crystal, case, method, remark, mean Bader charge of the Si bonded to it (before the kick) [e]
slab of Si(100)-(2×1) with each dimer atom capped by one H and HF subsequently added at an areal density of 1.7 nm⁻², "recoil ejection of F from the surface, PKA: F with 1 F–Si bond to the surface, depth from topmost atom: 0.13 Å, direction: outward normal, cell: 1.18 nm², temperature: 0 K", r2SCAN meta-GGA, Bader's method divides the host's own bonds unreliably, 1.41